Computed values

MnWO3 (R-3), (0001) surface, terminated by Mn over 3 O | r2SCAN+U | surface energy 0.72 J/m²
Na3GaS3 (P21/c), (001) surface, terminated by S over Na | r²SCAN | surface energy 0.34 J/m²
PdPt2F9 (C2), (101) surface, terminated by PtF2 over F | r²SCAN | surface energy 0.22 J/m²
C8H8DyNO9 (P-1), (100) surface, terminated by H (out of HO) over H, H, O (out of HO) and CH | r2SCAN+rVV10 | surface energy 0.21 J/m²
ScMn6Sn6 (P6/mmm), (10-11) surface, terminated by 2 Sn over 3 Mn | r²SCAN | surface energy 0.95 J/m²
KY2CuS4 (Cmcm), (100) surface, terminated by KY2CuS4 over KY2CuS4 | r²SCAN | surface energy 0.86 J/m²
MnGaSn (I4/mmm), (101) surface, terminated by a half-occupied layer of Mn over Sn | r²SCAN | surface energy 1.02 J/m²
Y2Au5F21 (P2/c), (010) surface, ending in 2 F over 2 F, Au, 2 F, Au2F4 and 2 F | r²SCAN | surface energy 0.28 J/m²